- orthorhombic Ti3Nb3Si2 (No. 25), 1 + 1 superlattice: r²SCAN mean distance from Nb to its 12 nearest neighbours 2.859 Å